[optB86b-vdW] Y4AsN3 in #221 (remark: doubtful: the cell and its end members may not have kept one structure): YN–YAs mixing energy (Fm-3m endmembers as reference) = 409.4 meV/atom